Computed values

[the RPA on the volume (on PBEsol's orbitals)] TlLiCl4 (space group C2/m): volume by the RPA = 23.76 Å³ per atom